Computed values

When interstitial P in WSi2 (space group I4/mmm) (under 1 bar of P2, if no compound forms) is calculated with r²SCAN (remark: not checked against measurements), the log10 of the phosphorus solubility (atoms per host atom) at 100 °C is -81.6, the log10 of the phosphorus solubility (atoms per host atom) at 400 °C is -47.2 and the log10 of the phosphorus solubility (atoms per host atom) at 800 °C is -31.3. When phosphorus in an interstitial position in MoN (molybdenum mononitride) (space group Pnma) (P takes a site of N and pushes that atom out, under 1 bar each of PH3 and H2, if no compound forms) is calculated with r²SCAN (remark: not checked against measurements; the defect's cell may have distorted, which slightly raises its energy; the small cell strains the interstitial, raising its energy), the log10 of the phosphorus solubility (atoms per host atom) at 100 °C is -60.4, the log10 of the phosphorus solubility (atoms per host atom) at 400 °C is -33.2 and the log10 of the phosphorus solubility (atoms per host atom) at 800 °C is -20.5.